Task: estimate the HSE06 hybrid DFT result for a Si vacancy near the interface of HfO2/SiO2 on Si0.75Ge0.25(001) pseudomorphically strained to Si (1.6 Å into the Si0.75Ge0.25 from interface 4, the lower (001) face of Si0.75Ge0.25 against SiO2, at a site bonded to 4 Si) (remark: one site in one model; one charge is only metastable; the defect moves or rebonds away from this site; includes a wider rearrangement of the stack; this method missed its lab check).
Answer: thermodynamic charge transition level ε(+2/+1) referenced to the Si0.75Ge0.25 valence band maximum -0.22 eV, (+2/+1) charge transition level below the CBM of Si0.75Ge0.25 1.13 eV, +2/+1 trap level above the valence band edge of amorphous HfO2 3.28 eV, (+2/+1) charge transition level below the CBM of amorphous HfO2 2.27 eV, +2/+1 trap level above the valence band edge of amorphous SiO2 3.85 eV and (+2/+1) charge transition level below the CBM of amorphous SiO2 3.62 eV

Q: What does r2SCAN meta-GGA give for a free-standing 1.23 nm diameter [001] nanowire of TiSi2 (Cmcm) (30 atoms per repeat, as Ti10Si20, 300 K, current along the wire) (remark: not checked against measurements; very sensitive to the Fermi level)?
A: The ballistic conductance is 4.11 G₀, the ballistic conductance per unit area is 0.267 ×10¹⁵ S/m², the specific ballistic conductance (G/A) divided by its bulk value is 0.713 and the electrical conductivity normalized to the bulk value for the same constant relaxation time is 0.447.